Crystal, Symmetry, System, Method, Density of states within about 0.4 eV of the Fermi energy [states/eV per atom]
ordered Zr₀.₂Ti₀.₈Se₂, P3̄m1, on the lattice of ZrTi4S10, DFT (r2SCAN), 0.283